Calculated properties

With r²SCAN, we obtain for a Zn atom (neighbours O at 1.84, 1.90 and 1.93 Å; H at 1.74 Å; nearest metal Ga at 2.91 Å; 1.74 Å from the defect) at interstitial H (charge 0; as H on metal; nearest metals Zn at 1.7 Å, In at 2.6 Å, In at 2.8 Å, In at 3.0 Å and Ga at 3.2 Å) in low-density amorphous InGaZnO4 (4.75 g/cm³) (remark: a learned potential made the glass; the structure isn't a minimum in HSE06; the isotropic part lacks core polarization; this form is never the stable one in HSE06) an isotropic HFCC of ⁶⁷Zn of -60.2 MHz, a smallest-magnitude principal value of the ⁶⁷Zn hyperfine tensor of -34.4 MHz, an intermediate-magnitude ⁶⁷Zn A-tensor principal component of -68.9 MHz and a ⁶⁷Zn hyperfine coupling Azz (largest-magnitude principal value) of -77.2 MHz.
With transition-state theory on RPBE//r²SCAN+rVV10, we obtain for the etch step (*CH2)(*O)2SiF + HF(g) + HF(g) → (*CH2)(*O)SiF2 + *OH + HF(g) (HF breaking the Si-O back bond, with a second HF as the proton's relay; CH2 in place of one of the site's O neighbours) on α-cristobalite SiO2(101) with 4.9 single silanols per nm² (1.63 nm² cell) (remark: r2SCAN+rVV10 missed its lab check on barriers; a higher saddle may lie on the way) a log10 k (k in s⁻¹, reaction from the adsorbed state, 25 °C) of -18.8, a log10 k (k in s⁻¹, reaction from the adsorbed state, 250 °C) of -5.7 and a log10 k (k in s⁻¹, reaction from the adsorbed state, 600 °C) of 1.3.